First-principles data

P on the Ni sublattice at the coincidence-matched interface of Si-terminated NiSi2(111) and N-terminated TiN(111), substituting for Ni 2.4 Å from the interface plane, one solute atom per 0.88 nm², matched at 7:12 surface cells, rotated by 10.9°, TiN strained by -2.8% and -2.8% | DFT-r2SCAN (remark: not checked against measurements; an idealized interface, with no sites tried inside the TiN) | E_seg relative to a substitutional site in bulk NiSi2 (negative if bound) -1.85 eV